The neutral O interstitial in CdCl2-type CdBr2 (R-3m) (36-atom cell, Br-rich) was studied in PBE+D3(BJ), where its defect formation energy equals 0.6 eV. Within DFT (PBE), a (110) slab of scandium aluminum nitride (ScAlN2) (P4/mmm) (8.7 Å film) is found to have an electron affinity (EA) of 2.2 eV. A (11-20) slab of indium gallium phosphide (In4GaP5) (R3m) (6.1 Å film) was studied in r2SCAN meta-GGA, where its theoretical band gap Eg equals 0.9 eV. As measured, bulk Ga0.2In0.8P (alloy, F-43m) has a band gap of 1.54 eV (single crystal, 300 K, direct, absorption). The (111) surface of CuRu3 (Pm-3m) (4.3 Å film) was studied in vdW-DF-cx (remark: doubtful: it includes the strain energy of another functional's geometry), where its surface energy per unit area equals 2.3 J m-2. Within DFT (PBEsol), TiMoN (I-4m2) is found to have a cell parameter a of 4.200 Å, a c of 7.944 Å, a D_calc of 7.479 g/cm^3, an average nearest-neighbor distance of 2.059 Å and a minimum distance between any two atoms of 2.054 Å. the Ni-Pt compound Ni7Pt (Fm-3m) was studied in DFT (PBE), where its N(E) within ~0.4 eV of EF equals 1.526 states/eV per atom, its spin polarization near EF equals -63.17 % and its largest local spin magnetic moment μ_spin equals 0.759 Bohr magnetons. Within DFT (PBEsol), the (11-20) surface of InAlPAs (P3m1) (6.1 Å film) is found to have an IP of 5.4 eV. A neutral N-site vacancy (site 5 of 5) in hafnium titanium niobium nitride (Hf2Ti2NbN5) (Imm2) (50-atom cell, from the pure elements) was studied in PET-OMat-S (machine-learned potential), where its defect formation energy equals 2.5 eV. Within HSE06@PBE, hafnium zirconium sulfide (Hf3ZrS8) (P2/m) is found to have a theoretical Eg (direct) of 1.857 eV. SbNbN2Cl2 (R3m) was studied in PBE+D3(BJ), where its cell parameter a equals 3.551 Å, its c equals 28.59 Å, its D_calc equals 5.005 g/cm^3, its average nearest-neighbor distance equals 2.316 Å and its average layer-to-layer distance equals 9.529 Å. Within rev-vdW-DF2, the (10-10) surface of wurtzite GaP (P63mc) (10.1 Å film) is found to have an electron affinity (EA) of 3.9 eV. When GaP (zincblende, F-43m) is measured, the electron affinity is 3.8 eV (298 K). Zn4S3Se (Amm2) was studied in MACE-MPA-0 (machine-learned potential), where its formation enthalpy equals -0.8 eV/atom.